We ran r²SCAN+rVV10 with HSE06 band edges on the AgI (110) (F-43m)/HgF2 (110) (Fm-3m) heterojunction and found that its barrier height for holes going from the film to the substrate is 1.89 eV and its barrier height for electrons going from the substrate to the film is 1.68 eV. We ran r²SCAN+rVV10 on Pm-3m Ni3Si(100) on P21/c Pt5Se4(001) and found that its work of separation is 2.56 J m⁻², its shortest nearest-neighbor distance across the interface is 2.29 angstrom and its CPD is -0.37 eV.